Calculated properties

monoclinic Sc<sub>3</sub>Au<sub>2</sub>AlZn<sub>3</sub> (Cm) by DFT-r2SCAN -> mean distance from Zn to its 3 nearest neighbours 2.546 Å, mean distance from Al to its 3 nearest neighbours 2.548 Å